With DFT (PBEsol), we obtain for a (010)-oriented orthorhombic Pd4Au5 surface [Immm] (8.5 Å thick) an average DOS within approximately ±0.2 eV of the Fermi level of 0.879 states/eV per atom.

Calculations on a (110)-oriented tetragonal CaPb surface [P4/mmm] (20.1 Å thick) with r²SCAN+SOC yield an average DOS within approximately ±0.2 eV of the Fermi level of 0.421 states/eV per atom.

With N12, we obtain for the (10-11) surface of Ta7Cr6 [R-3m] (8.4 Å film) an average DOS within approximately ±0.2 eV of the Fermi level of 1.181 states/eV per atom.

Calculations on a (11-20)-oriented rhombohedral BaIrNiCu surface [R3m] (6.3 Å thick) with HSE06 hybrid DFT yield an average DOS within approximately ±0.2 eV of the Fermi level of 0.431 states/eV per atom.

Calculations on the (100) surface of ZrTaAg [P4/nmm] (8.5 Å film) with r2SCAN meta-GGA yield an average DOS within approximately ±0.2 eV of the Fermi level of 0.860 states/eV per atom.

With DFT (PBEsol), we obtain for LaAu2ZnGa [I-4m2] an average DOS within approximately ±0.2 eV of the Fermi level of 0.624 states/eV per atom.

With TASK, we obtain for hexagonal TiRh3 [P63/mmc] an average DOS within approximately ±0.2 eV of the Fermi level of 0.732 states/eV per atom.

With DFT (PBEsol), we obtain for a (110)-oriented cubic ScNiSn surface [F-43m] (10.8 Å thick) an average DOS within approximately ±0.2 eV of the Fermi level of 0.733 states/eV per atom.